First-principles data

[r2SCAN+D3(BJ)] Zr2SnS6 (space group C2/m): mean electron mass = 0.60 m_e
[rSCAN] V2WSi2 (space group P4/mbm): calculated band gap = 0.00 eV
[MACE-MPA-0 (machine-learned potential)] Sc2SSe2 (space group Immm) (remark: without LO-TO splitting): top optical phonon = 263 cm-1
[DFT-PBEsol] AuB (space group I4/mmm): resistivity times mean free path, ρλ (in the basal plane) = 7.763 10⁻¹⁶ Ω m², resistivity times mean free path, ρλ (along c) = 22.45 10⁻¹⁶ Ω m²
[DFT-r2SCAN] Ba3Lu4O9 (space group R3) (remark: without LO-TO splitting): top optical phonon = 685 cm-1
[DFT-PBEsol] W2AlGaS8 (space group Cm): longitudinal speed of sound in a polycrystal = 4.698 km/s, transverse speed of sound in a polycrystal = 2.822 km/s, elastic Debye temperature = 354.8 K
[r2SCAN+D3(BJ)] CdZn3Te4 (space group P3m1): volume = 29.6 Å³/atom
[DFT-PBEsol] Sc2ZnAl3 (space group R-3m), +1.5% biaxial (0001) strain at constant perpendicular cell length: density of states within about 0.2 eV of the Fermi level = 0.737 states/eV per atom, energy relative to the unstrained cell = 5.529 meV/atom, mean in-plane stress, positive in tension = 3.249 GPa
[DFT-PBEsol] Co8Sn (space group I4/mmm): elastic constant C13 = 162.2 GPa, elastic constant C33 = 297.2 GPa, elastic constant C44 = 127.4 GPa, largest spin moment on one atom = 1.473 μB, Poisson's ratio (Hill average) = 0.304, longitudinal speed of sound in a polycrystal = 5.867 km/s
[DFT-PBEsol] Al6PAs3Sb2 (space group P3m1): calculated smallest direct gap = 0.435 eV
[DFT-r2SCAN] Zr3NiCu2Al3 (space group P-62m): lattice constant a = 6.520 Å, lattice constant c = 3.973 Å, density = 6.134 g/cm³, mean distance to the nearest neighbour = 2.571 Å
[DFT-PBEsol] TaRu3Si2 (space group P4/mmm): volume = 13.3 Å³/atom